Simulation summary

Crystal & Space group & System & Functional & EA [eV] \\
\hline
MoSSe & P-3m1 & sheet, 2 layers & r2SCAN meta-GGA & 4.61 \\